Q: What does r²SCAN give for a (100)-oriented SrAu2SiSe4 surface (I222, #23) (thickness t = 9.8 Å)?
A: The surface energy γ is 0.48 J m⁻².

Task: estimate the GGA-PBEsol result for a (11-20)-oriented Co2AgCu surface (R3m, #160) (thickness t = 3.9 Å).
Answer: work function Φ 4.40 eV

Task: estimate the N12 result for a (001)-oriented AgIn4 surface (I4/m, #87) (thickness t = 9.8 Å) (remark: doubtful: the cells may differ in a second way, such as a distortion that only some of them made, so their differences needn't come from the stated change).
Answer: electronic density of states near the Fermi level (within about 0.2 eV) 0.442 states/eV per atom

Q: What does r2SCAN+D3(BJ)-ATM give for a neutral Ca vacancy defect (VCa) (14-fold site) in Ca9Sn3O2 (P-3m1, #164) (28 atoms per supercell, pure elements as reference) (remark: doubtful: it includes the strain energy of another functional's geometry)?
A: The formation energy E_f is 1.86 eV.

Task: estimate the DFT-LDA result for S substituting for F in KF (Pm-3m) (1 in 16).
Answer: computed width of the largest electronic gap close to EF 5.013 eV and computed E_gap (HOMO-LUMO) 0.000 eV
Experiment gives undoped KF (Fm-3m) a band gap of 10.8 eV.

Q: What does HSE give for substitutional Bi on the Hg site (BiHg) in HgZn2S3 (P21, #4) (1 of 4 replaced) (remark: doubtful: it includes the strain energy of another functional's geometry)?
A: The ΔE_sub is 1.69 eV.

Q: What does GGA-PBEsol give for Ca2MgS3 (P-3m1, #164)?
A: The CBM effective mass is 0.43 mₑ.

Q: What does HSE06+D3 give for H4NBr phase III?
A: The C44 is 8.30 GPa and the Hill-averaged Poisson ratio is 0.238.